r²SCAN predicts that beta-berlinite (AlPO₄) ((0001) in-plane biaxial strain of +2%) has an average electron effective mass of 0.54 m_e.

HSE gives NaLa₂TlSe₄ (space group P2/m, monoclinic) (remark: doubtful) an average electron effective mass of 0.63 m_e.

MACE-MPA-0 (machine-learned potential) gives FeCo₅Ge₂ (space group I4/mmm, tetragonal) a minimum optical phonon frequency ω_min at the Γ point (imaginary modes negative) of 72.46 1/cm.

PET-OMat-S (machine-learned potential) gives PrPtPdIn (space group P6₃mc, hexagonal) a formation energy per atom of -0.84 eV per atom.

HSE predicts that Hf2OsIn (space group P4/mmm) has a formation energy per atom of -0.44 eV per atom.

LDA gives BaMgNi₅P₂ (space group P4/mmm, tetragonal) (under uniaxial strain of -0.5% in the [110] direction) a mean density of states in a window of roughly ±0.2 eV centred on E_F of 0.669 states/eV per atom.

MS-B86bl predicts that Co₃PtAl₄ (space group Im3̄m, cubic) has a mean density of states in a window of roughly ±0.2 eV centred on E_F of 0.344 states/eV per atom, a degree of spin polarisation around E_F of 45.68 % and a largest atomic spin magnetic moment of 0.738 μB.

GGA-PBEsol gives ZrGeO4 (space group I41/a) (+4.5% shear strain between [100] and [001]) (remark: doubtful) an average electron effective mass of 0.87 m_e.